r²SCAN+rVV10 predicts that the band of the O-H stretch of hydrogen-bonded OH bonded to Si (the higher in wavenumber of 2 such; 7 modes per cell) on α-quartz SiO2(0001) with 9.7 geminal silanols per nm² (1.4 nm² cell) (remark: such values missed their lab check in r2SCAN+rVV10) has an intensity-weighted ⟨ν̃_harm⟩ of 3563 1/cm and an ω_harm (D in place of H) of 2596 1/cm.
r²SCAN+rVV10 predicts that the band of the rock of SiH3 bonded to Si (2 modes per cell) at the reacting site after the step SiH4(g) → SiH3* + H* (at an adatom and the nearest rest atom (bare Si and bare Si)) on clean Si(111)-2×2 with adatoms (A_cell = 1.5 nm²) (remark: the product may have lower forms) has an intensity-weighted ⟨ν̃_harm⟩ of 517 1/cm and an ω_harm (D in place of H) of 419 1/cm.